Simulation summary

We ran MACE-MPA-0 (machine-learned potential) on CaBGeP (P4/nmm) and found that its lowest optical phonon frequency at Γ (imaginary shown as negative) is 44.39 cm-1.